Computed values

reaction Mo((CH3)3CN)2(N(CH3)2)2* + H* → Mo((CH3)3CN)2(N(CH3)2)* + HN(CH3)2* on Mo(110) precovered with 9.1 H per nm², 1.75 nm² cell by harmonic transition-state theory on rev-vdW-DF2 (remark: this method missed its lab check on clean surfaces' barriers; the barrier may be too low, as DFT didn't follow the whole path; DFT didn't follow the whole path; may be too fast, as any rise to the separated fragments isn't counted) => log10 of the forward rate constant in s⁻¹ (200 °C, per site at unit coverages) -1.4, log10 of the forward rate constant in s⁻¹ (300 °C, per site at unit coverages) 1.3, log10 of the forward rate constant in s⁻¹ (400 °C, per site at unit coverages) 3.1
reaction NH* + O* → OH* + N* on Mo/Si-terminated tetragonal MoSi2(110) by harmonic transition-state theory on RPBE//rev-vdW-DF2 => log10 of the forward rate constant in s⁻¹ (200 °C, per site at unit coverages) 0.0, log10 of the forward rate constant in s⁻¹ (300 °C, per site at unit coverages) 2.2, log10 of the forward rate constant in s⁻¹ (400 °C, per site at unit coverages) 3.8, log10 of the backward rate constant in s⁻¹ (300 °C, per site at unit coverages) 6.9
*CH3C(CH2)C(C)CH2 + *O → *CH2C(C)C(CH2)CH2 + *OH on Ru(10-15) by harmonic transition-state theory on rev-vdW-DF2 (remark: this method missed its lab check on barriers; the barrier may be too low, as DFT didn't follow the whole path) => log10 of the forward rate constant in s⁻¹ (200 °C, per site at unit coverages) -3.8, log10 of the forward rate constant in s⁻¹ (300 °C, per site at unit coverages) -0.9, log10 of the forward rate constant in s⁻¹ (400 °C, per site at unit coverages) 1.1, log10 of the backward rate constant in s⁻¹ (300 °C, per site at unit coverages) 1.9
reaction Rh(acac)(cod)* → Rh(cod)* + acac* on Rh(111) precovered with 3.8 NH per nm², 1.57 nm² cell, acac: acetylacetonate, cod: 1,5-cyclooctadiene by harmonic transition-state theory on rev-vdW-DF2 (remark: this method missed its lab check on clean surfaces' barriers; DFT didn't follow the whole path; may be too fast, as any rise to the separated fragments isn't counted) => log10 of the forward rate constant in s⁻¹ (200 °C) 9.8, log10 of the forward rate constant in s⁻¹ (300 °C) 10.5, log10 of the forward rate constant in s⁻¹ (400 °C) 10.9
*CH3CO + *O → *CH2CO + *OH on W(110) by harmonic transition-state theory on RPBE//rev-vdW-DF2 => log10 of the forward rate constant in s⁻¹ (200 °C, per site at unit coverages) -3.5, log10 of the forward rate constant in s⁻¹ (300 °C, per site at unit coverages) -0.7, log10 of the forward rate constant in s⁻¹ (400 °C, per site at unit coverages) 1.2, log10 of the backward rate constant in s⁻¹ (300 °C, per site at unit coverages) 9.7
*CH2CHCHCH2 + *O → *CH2CHCCH2 + *OH on Ir(111) by harmonic transition-state theory on RPBE//rev-vdW-DF2 (remark: a lower path, on which other bonds change too, may exist) => log10 of the forward rate constant in s⁻¹ (200 °C, per site at unit coverages) -3.0, log10 of the forward rate constant in s⁻¹ (300 °C, per site at unit coverages) -0.2, log10 of the forward rate constant in s⁻¹ (400 °C, per site at unit coverages) 1.8, log10 of the backward rate constant in s⁻¹ (300 °C, per site at unit coverages) -1.3